Simulation summary

With HSE06, we obtain for a H<sub>i</sub>-v<sub>O</sub> pair in ferroelectric orthorhombic hafnia (ground-state structure at each charge state q) (remark: not checked against measurements) a relaxation volume (charge -3, Fermi level at the valence band top) of 7.0 Å³, a relaxation volume (charge -3, Fermi level at the conduction band bottom) of 2.8 Å³, a slope of the formation energy with tensile biaxial strain in the (001) plane (charge -3, Fermi level at the valence band top) of -33 meV/% and a slope of the formation energy with tensile strain under uniaxial stress along [100] (charge -3, Fermi level at the valence band top) of 63 meV/%.
Calculations on Al on Si's site next to In on Si's site in diamond cubic Si (Fd-3m) (in its lowest form at each charge) with HSE06 yield a relaxation volume (charge -1, Fermi level at the valence band top) of 16.8 Å³, a relaxation volume (charge -1, Fermi level at the conduction band bottom) of 19.6 Å³, a slope of the formation energy with tensile biaxial strain in the (001) plane (charge -1, Fermi level at the valence band top) of -129 meV/%, a slope of the formation energy with tensile strain under uniaxial stress along [110] (charge -1, Fermi level at the valence band top, minimum over orientations) of -89 meV/% and a slope of the formation energy with tensile strain under uniaxial stress along [110] (charge -1, Fermi level at the valence band top, maximum over orientations) of -32 meV/%.
With r2SCAN, we obtain for interstitial Ir in 4H-SiC (P63mc) (in its lowest form at each charge) (remark: not checked against measurements) a relaxation volume (charge -1, Fermi level at the valence band top) of 20.6 Å³, a relaxation volume (charge -1, Fermi level at the conduction band bottom) of 20.2 Å³, a slope of the formation energy with tensile biaxial strain in the (001) plane (charge -1, Fermi level at the valence band top) of -402 meV/%, a slope of the formation energy with tensile strain under uniaxial stress along [100] (charge -1, Fermi level at the valence band top, minimum over orientations) of -180 meV/% and a slope of the formation energy with tensile strain under uniaxial stress along [100] (charge -1, Fermi level at the valence band top, maximum over orientations) of -122 meV/%.